{"formula": "ZrCp2Cl2 adsorbed on α-cristobalite SiO2(101) with 4.9 single silanols per nm²", "case": "undissociated, 0.61 molecules/nm²", "xc": "RPBE-D3//r2SCAN+rVV10", "remark": "the same calculation in r2SCAN+rVV10 missed its lab check", "adsorption energy, defined as E(adsorbate/surface) − E(surface) − E(free adsorbate) [eV]": -0.79}
{"formula": "SiMe4 adsorbed on Si(110), with one H on each top Si atom", "case": "undissociated, 0.80 molecules/nm²", "xc": "ωB97M-V//r2SCAN+rVV10", "remark": "not checked against measurements", "adsorption energy, defined as E(adsorbate/surface) − E(surface) − E(free adsorbate) [eV]": -0.34}